Simulation summary

At the HSE06 hybrid DFT level, a (10-10) film of Cs2CaCdI6 (about 7 Å thick, with Br for the outermost I) shows a theoretical Eg of 3.9 eV.

According to r2SCAN meta-GGA, ordered Si0.5Ge0.5C (space group Cm, #8) has a mean nearest-neighbour (NN) distance of silicon for a coordination number of 4 of 1.896 Å and a mean nearest-neighbour (NN) distance of germanium for a coordination number of 4 of 1.970 Å.

According to PET-OMat-S (machine-learned potential), TaPtAl (space group F-43m, #216) (remark: without LO-TO splitting) has a top zone-centre optical mode of 284 cm^-1.

At the HSE06 hybrid DFT level, a neutral O-site vacancy (V(O)) (4-fold site) in RbAmCO5 (space group P6_3/mmc, #194) (48-atom cell) shows a total spin moment ms of the cell of 26 Bohr magnetons and a largest single-site spin moment (m_max) of 4.650 Bohr magnetons.